RPBE + Boltzmann transport predicts that YCo2B2 in No. 139 (remark: the same calculation in r2SCAN missed its lab check) has an a-axis electron mean free path at 295 K, ρλ/ρph of 12.0 nm, an electron mean free path λ along c at 295 K, from the ρλ product and the phonon-limited resistivity of 10.5 nm, a current-weighted electron MFP along a at 295 K of 12.4 nm and a current-weighted electron mean free path along the c axis at 295 K of 11.2 nm.

RPBE + Boltzmann transport predicts that L10 CuAu (remark: the same calculation in r2SCAN missed its lab check; the lattice has imaginary phonons at 295 K in one or more functionals) has an a-axis electron mean free path at 295 K, ρλ/ρph of 24.0 nm, an electron mean free path λ along c at 295 K, from the ρλ product and the phonon-limited resistivity of 26.0 nm, a current-weighted electron MFP along a at 295 K of 25.7 nm and a current-weighted electron mean free path along the c axis at 295 K of 27.1 nm.

r²SCAN + spin-orbit coupling + Boltzmann transport gives B2 PdCu (remark: the same calculation in r2SCAN missed its lab check) a λ_mfp at 295 K, from ρλ/ρe-ph of 25.6 nm and a λe (current-weighted, T = 295 K) of 33.7 nm.

r²SCAN + spin-orbit coupling + Boltzmann transport predicts that Heusler ScCu2In (remark: the same calculation in r2SCAN missed its lab check) has a λ_mfp at 295 K, from ρλ/ρe-ph of 9.55 nm and a λe (current-weighted, T = 295 K) of 10.3 nm.

r²SCAN + Boltzmann transport gives CaCu2Ge2 in No. 139 (remark: this method missed its lab check) an a-axis electron mean free path at 295 K, ρλ/ρph of 12.3 nm, an electron mean free path λ along c at 295 K, from the ρλ product and the phonon-limited resistivity of 13.4 nm, a current-weighted electron MFP along a at 295 K of 12.9 nm and a current-weighted electron mean free path along the c axis at 295 K of 13.5 nm.

PBEsol + Boltzmann transport gives hcp calcium metal in No. 194 an a-axis electron mean free path at 295 K, ρλ/ρph of 28.6 nm, an electron mean free path λ along c at 295 K, from the ρλ product and the phonon-limited resistivity of 20.8 nm, a current-weighted electron MFP along a at 295 K of 32.6 nm and a current-weighted electron mean free path along the c axis at 295 K of 23.4 nm.

RPBE + Boltzmann transport gives ε-Ti2N in P42/mnm (remark: the same calculation in r2SCAN missed its lab check) an a-axis electron mean free path at 295 K, ρλ/ρph of 5.29 nm, an electron mean free path λ along c at 295 K, from the ρλ product and the phonon-limited resistivity of 5.44 nm, a current-weighted electron MFP along a at 295 K of 5.62 nm and a current-weighted electron mean free path along the c axis at 295 K of 5.78 nm.

r²SCAN + spin-orbit coupling + Boltzmann transport gives YAu2 in No. 139 (remark: the same calculation in r2SCAN missed its lab check) an a-axis electron mean free path at 295 K, ρλ/ρph of 12.6 nm, an electron mean free path λ along c at 295 K, from the ρλ product and the phonon-limited resistivity of 13.9 nm, a current-weighted electron MFP along a at 295 K of 13.6 nm and a current-weighted electron mean free path along the c axis at 295 K of 14.6 nm.